At the AM05 level, KBaBi intermetallic [F-43m] shows a mean electron mass of 0.19 electron masses. At the DFT (r2SCAN) level, Bi6O8S [R-3] shows a mean electron mass of 0.49 electron masses. At the DFT-LDA level, Ba2BN2H [R-3m] shows a mean electron mass of 0.83 electron masses. At the DFT (r2SCAN) level, ScVO4 [Cmcm] shows a mean electron mass of 1.17 electron masses. According to AK13, beryllium cadmium tin arsenide (BeCdSn2As4) [I-4] has a mean electron mass of 0.09 electron masses. At the optB86b-vdW level, CdAl4As4Te [R3m] shows a mean electron mass of 0.10 electron masses. At the DFT (PBEsol) level, rubidium sodium hydride (Rb4NaH5) [R-3m] (remark: doubtful) shows a mean electron mass of 0.48 electron masses. At the hybrid DFT (HSE06) level, CdHg2Se2Te [Imm2] (remark: doubtful: the gap is so narrow that the bands may be inverted) shows a mean electron mass of 0.03 electron masses.